Sb12Se2Te21 (#146), middle pair / MACE-MPA-0+D3(BJ) (machine-learned potential) (remark: doubtful: the cell's symmetry or starting geometry may have kept it from a lower structure) / energy change ΔE on forming the pair from isolated defects: -0.123 eV
Ta3In(110) slab (#123), 12.1 Å film / DFT-LDA / workfunction: 4.98 eV
V6PtNi (Pm-3) / SCAN+rVV10 / density of states N(E) averaged over approximately E_F ± 0.4 eV: 1.149 states/eV per atom
TaWSi (#62), substitutional Mo impurity at the Ta site, 1 in 8 / WC (remark: doubtful: it includes the strain energy of another functional's geometry) / ΔE_sub: 0.75 eV
SrMnSi(100) slab (#129), 3.9 Å film / PBEsol+SOC / density of states N(E) averaged over approximately E_F ± 0.2 eV: 0.829 states/eV per atom / largest on-site spin moment: 2.658 μB / maximum magnitude of the site-projected orbital moment: 0.014 μB
Ga4PSb3 (#160), substitutional Mg impurity at the Ga site (site 1 of 4), 1 in 16 / r2SCAN+D3(BJ)-ATM / density of states N(E) averaged over approximately E_F ± 0.4 eV: 0.124 states/eV per atom
NiCuIn4(101) slab (#123), 14.3 Å film / r2SCAN meta-GGA / average nearest-neighbor distance ⟨d_NN⟩: 2.660 angstrom / distance between the top and bottom atomic planes of the slab: 12.54 angstrom / minimum nearest-neighbour distance: 2.621 angstrom
VRuGa (#107), substitutional Mo impurity at the vanadium site, 1 in 9 / HSE06 hybrid DFT / density of states N(E) averaged over approximately E_F ± 0.4 eV: 0.363 states/eV per atom
BaPtBi3(010) slab (#31), 13.1 Å film / r2SCAN meta-GGA / calculated energy gap: 0.00 eV
CdS (#59), substitutional Cl impurity at the S site (site 1 of 2), 1 in 12 / DFT-LDA (remark: doubtful: it includes the strain energy of another functional's geometry) / ΔE_sub: 0.83 eV
Fr4OCl2 (#139), substitutional N impurity at the O site, 1 in 5 / DFT (PBEsol) (remark: doubtful: the moment doesn't fit the electron count, so bands are partly filled on this k-mesh) / net spin magnetization integrated over the cell: 1.25 μB / largest on-site spin moment: 0.992 μB
Sr8RhAu2 (#12), substitutional Cu impurity at the Au site, 1 in 6 / PET-MAD-S 1.6 (machine-learned potential) / ΔE_sub: 1.96 eV
Ba2SrMg(110) slab (#99), 6.0 Å film / DFT-LDA (remark: doubtful: it includes the strain energy of another functional's geometry) / γ_surf: 0.56 J m⁻²
YTi2Co2(100) slab (#139), 8.2 Å film / r2SCAN meta-GGA / density of states N(E) averaged over approximately E_F ± 0.2 eV: 1.105 states/eV per atom
InAu2Sb(100) slab (#59), 6.5 Å film / r2SCAN meta-GGA / workfunction: 4.62 eV
Ni4Cu3Al (#25), neutral Cu-site vacancy (site 3 of 3), 32-atom cell / mBEEF / density of states N(E) averaged over approximately E_F ± 0.4 eV: 0.765 states/eV per atom
CaWO4 (C2/c), Ta substituting for Ca, 1 in 4 / DFT (PBEsol) (remark: doubtful: it relaxed to a cell whose proportions differ from the given one's by over 8%) / ΔE_sub: 4.85 eV
In2AlTe4 (#121) / DFT (PBEsol) (remark: doubtful: it relaxed to a cell whose proportions differ from the given one's by over 8%) / density of states N(E) averaged over approximately E_F ± 0.4 eV: 0.288 states/eV per atom
ScZr3Ru4 (R-3m) / DFT (PBEsol) / B_0: 190 GPa
In6AsSb5 (Amm2) / DFT (PBEsol) / density of states N(E) averaged over approximately E_F ± 0.4 eV: 0.348 states/eV per atom
NiCuAl2 (#225) / BLYP / density of states N(E) averaged over approximately E_F ± 0.4 eV: 0.230 states/eV per atom
Na3CoO2(100) slab (#136), 4.6 Å film / HISS / E_vac − E_CBM: 1.23 eV
Ta4NbW3Ir2 (Amm2) / DFT (PBEsol) (remark: doubtful: it relaxed to a cell whose proportions differ from the given one's by over 8%) / ΔH_f: -0.25 eV per atom
Bi3Se4 (#166), substitutional Al impurity at the Bi site (site 2 of 2), 1 in 12 / r2SCAN+rVV10 (remark: doubtful: it includes the strain energy of another functional's geometry) / ΔE_sub: -0.41 eV
ZrFeGa (#189) / r2SCAN meta-GGA / ΔH_f: -0.24 eV per atom
Pt2Ag(001) slab (#11), 8.3 Å film / r2SCAN meta-GGA / workfunction: 4.60 eV
spinel Mg2VO4, substitutional Fe impurity at the vanadium site, 1 in 4 / r2SCAN meta-GGA / near-E_F spin polarization: 65.04 % / net spin magnetization integrated over the cell: 7 μB / largest on-site spin moment: 3.898 μB
half-Heusler MgPdSb (F-43m), (110) surface, 15.5 Å film / DFT-LDA (remark: doubtful: it includes the strain energy of another functional's geometry) / γ_surf: 1.06 J m⁻²
SrBiO2Br (P21/m), (110) surface, 10.8 Å film / r2SCAN meta-GGA / γ_surf: 0.44 J m⁻²
BaSrAu4 (#71) / DFT (PBEsol) / mean atomic volume: 25.9 Å³ per atom
Ti6Rh7Al16 (#225), substitutional Au impurity at the Rh site (site 1 of 2), 1 in 7 / DFT (PBEsol) / ΔE_sub: 0.89 eV
NaLiCuF6(11-20) slab (#149), 10.1 Å film / DFT (PBEsol) (remark: doubtful: this method may have relaxed the cell to another structure than the given one) / density of states N(E) averaged over approximately E_F ± 0.2 eV: 0.534 states/eV per atom / near-E_F spin polarization: -22.54 % / largest on-site spin moment: 0.526 μB